r2SCAN on r2SCAN+rVV10 geometries run on hydroxylated monoclinic HfO2(-111), with 2.3 terminal OH, 2.3 bridging OH and 2.3 H2O per nm², surface O atom (bonded to H and Hf, and to Si of the adsorbate; accepting an H bond from O, donating an H bond to Cl; 0.1 Å above the adsorbate-free surface's top heavy atom) beside reacted Si2Cl6 (split into Cl4Si2 (on O) and 2 × Cl (on Hf)), coverage 0.76 per nm² (remark: other products may be lower) finished: Bader charge on O in the ground state = -1.47 e, Bader charge of O with the core hole (hole charge included) = -0.92 e
r2SCAN on r2SCAN+rVV10 geometries run on α-quartz SiO2(0001) with a geminal silanol surface concentration of 9.7 × 10¹⁴ cm⁻², surface O atom (bonded to H and Si, and to S of the adsorbate; donating an H bond to O; 0.2 Å below the adsorbate-free surface's top heavy atom) beside adsorbed atomic S, coverage 0.70 × 10¹⁴ cm⁻² (remark: at best metastable, as a reacted form is lower) finished: Bader charge on O in the ground state = -1.38 e, Bader charge of O with the core hole (hole charge included) = -0.84 e
r2SCAN run on monoclinic ZrO2 [P2_1/c], substitutional Ga on the Zr site next to an O-site vacancy, charge state -3, at the O site coordinated by 3 Zr at 2.05–2.16 Å finished: Bader atomic charge at a single O site (distance to defect centre: 2.1 Å) = -1.30 e, Bader atomic charge at a single O site (distance to defect centre: 2.4 Å) = -1.33 e, Bader atomic charge at a single O site (distance to defect centre: 2.5 Å) = -1.25 e, Bader atomic charge at a single Zr site (distance to defect centre: 2.7 Å) = 2.49 e, Bader atomic charge at a single O site (distance to defect centre: 2.8 Å) = -1.30 e, Bader atomic charge at a single Zr site (distance to defect centre: 2.9 Å) = 2.29 e